Computed values

an O vacancy with added 2 F near the interface of orthorhombic HfO2(100) on amorphous SiO2, 0.7 Å into the orthorhombic HfO2 from interface 1 by DFT-r2SCAN (remark: one site in one model; a lower state of another sort isn't counted; includes a wider rearrangement of the stack; not checked against measurements) => passivation energy ΔE_pass relative to gas-phase F2 (negative = exothermic), E_F at midgap of orthorhombic HfO2 -7.95 eV, passivation reaction energy (negative if exothermic) from 2 HF, releasing H2 (Fermi level at mid-gap of orthorhombic HfO2) -2.32 eV
a Si dangling bond (backed by three N) with added F near the interface of Si3N4 on GaN(1-100), 5.0 Å into the amorphous Si3N4 from interface 2 by DFT-r2SCAN (remark: one site in one model; the site was built around H, so may be tight; a lower structure may be missing; not checked against measurements) => defect passivation energy with a reservoir of F2 molecules and a mid-gap Fermi level in GaN (negative for an exothermic reaction) -3.79 eV, passivation energy using HF, liberating 1/2 H2, negative when exothermic, with E_F at gap centre of GaN -0.97 eV
Si dangling bond (backed by three Si) with added F near the interface of HfO2/SiO2 on Si(001), 0.6 Å into the silicon from its upper (001) interface with SiO2 (interface 1) by DFT-HSE06 (remark: one site in one model; the site was built around H, so may be tight; a lower structure may be missing; not checked against measurements) => energy of the passivation reaction with respect to free F2 molecules, for a Fermi level at the center of the Si bandgap (negative values exothermic) -4.88 eV, energy change on passivation by HF, giving off 1/2 H2, with the Fermi level at the centre of the silicon band gap (negative if energy is released) -1.97 eV
near-interface V_P-F defect in an Al2O3/In-terminated InP(001) stack, 2.0 Å into InP from interface 1 (cation-terminated top (001) face of InP, in contact with Al2O3) by DFT-r2SCAN (remark: one site in one model; includes a wider rearrangement of the stack; its depth differs with its charge; not checked against measurements) => defect passivation energy with a reservoir of F2 molecules and a mid-gap Fermi level in InP (negative for an exothermic reaction) -4.26 eV, passivation energy using HF, liberating 1/2 H2, negative when exothermic, with E_F at gap centre of InP -1.45 eV